1. Zn2ZrTiO6 (zinc zirconium titanium oxide) (#146): GGA-PBEsol theoretical density 5.378 g/cm3, ⟨dNN⟩ 1.917 Å, unit-cell edge length a 5.194 Å, unit cell dimension c 14.50 Å, mean bond length between the Zn site and its 3 nearest neighbours 1.975 Å